When ordinary oxygen site in the vicinity of the interface of amorphous Al2O3 on amorphous In3GaZn2O8 (0.6 Å into the amorphous In3GaZn2O8 from interface 2, total charge +1, reaction: O-H → H on another O, sought towards the channel's middle) is calculated with HSE06 + transition-state theory with a kT/h prefactor (remark: one path at one site in one model; not checked against measurements), the log10 of the ZPE-corrected reverse rate constant in s⁻¹ at 125 °C is 5.8 and the log10 of the ZPE-corrected reverse rate constant in s⁻¹ at 400 °C is 9.0.
When an O vacancy near the interface of amorphous ZrO2 on amorphous Al2O3 (0.1 Å into the amorphous Al2O3 from interface 1, total charge +1, reaction: H in the O vacancy → the vacancy + H on a nearby anion) is calculated with r2SCAN + transition-state theory with a kT/h prefactor (remark: one path at one site in one model; an end point may not be fully relaxed; not checked against measurements), the log10 of the ZPE-corrected reverse rate constant in s⁻¹ at 125 °C is 7.4 and the log10 of the ZPE-corrected reverse rate constant in s⁻¹ at 400 °C is 9.9.
We ran HSE06 + transition-state theory with a kT/h prefactor on a near-interface Si dangling bond with three O neighbours in SiO2/Si(001) (model 2) (2.6 Å into the amorphous SiO2 from interface 1, total charge 0, reaction: Si-H + H2O → Si-OH + H2) (remark: one path at one site in one model; the products have a lower arrangement; not checked against measurements) and found that its log10 of the ZPE-corrected reverse rate constant in s⁻¹ at 125 °C is -20.2 and its log10 of the ZPE-corrected reverse rate constant in s⁻¹ at 400 °C is -6.4.
When a dangling bond on an N atom bonded to two Si, near the Si4O5N2–Si(001) interface (3.7 Å into the amorphous Si4O5N2 from interface 2, total charge 0, reaction: N• + H2 → N-H + H) is calculated with r2SCAN + transition-state theory with a kT/h prefactor (remark: one path at one site in one model; not checked against measurements), the log10 of the ZPE-corrected reverse rate constant in s⁻¹ at 125 °C is 5.3 and the log10 of the ZPE-corrected reverse rate constant in s⁻¹ at 400 °C is 8.7.
We ran RPBE + transition-state theory with a kT/h prefactor on an O vacancy near the interface of amorphous HfO2 on amorphous In3GaZn2O8 (0.5 Å into the amorphous In3GaZn2O8 from interface 2, total charge 0, reaction: the O vacancy + H2 → 2 H on its cations) (remark: one path at one site in one model; may include a change elsewhere in the stack; not checked against measurements) and found that its log10 of the ZPE-corrected reverse rate constant in s⁻¹ at 125 °C is 4.0 and its log10 of the ZPE-corrected reverse rate constant in s⁻¹ at 400 °C is 7.9.
When near-interface regular Zn–O bond, a-HfO2 on a-InGaZnO4 (0.4 Å into the amorphous HfO2 from interface 1, total charge 0, reaction: Zn-O + H2 → Zn-H + H-O) is calculated with r2SCAN + transition-state theory with a kT/h prefactor (remark: one path at one site in one model; the products have a lower arrangement; not checked against measurements), the log10 of the ZPE-corrected reverse rate constant in s⁻¹ at 125 °C is 10.0 and the log10 of the ZPE-corrected reverse rate constant in s⁻¹ at 400 °C is 11.4.
When O vacancy near the amorphous SiO2/amorphous InGaZnO4 interface (6.4 Å into the amorphous InGaZnO4 from interface 1, total charge 0, reaction: the O vacancy + H2 → 2 H on its cations) is calculated with HISS + transition-state theory with a kT/h prefactor (remark: one path at one site in one model; not checked against measurements), the log10 of the ZPE-corrected reverse rate constant in s⁻¹ at 125 °C is -6.5 and the log10 of the ZPE-corrected reverse rate constant in s⁻¹ at 400 °C is 1.6.
We ran HSE06 + transition-state theory with a kT/h prefactor on an O vacancy near the interface of amorphous ZrO2 on amorphous SiO2 (0.3 Å into the amorphous ZrO2 from interface 1, total charge +2, reaction: H in the O vacancy + H on a nearby anion → the vacancy + H2) (remark: one path at one site in one model; not checked against measurements) and found that its log10 of the ZPE-corrected reverse rate constant in s⁻¹ at 125 °C is -7.2 and its log10 of the ZPE-corrected reverse rate constant in s⁻¹ at 400 °C is 1.3.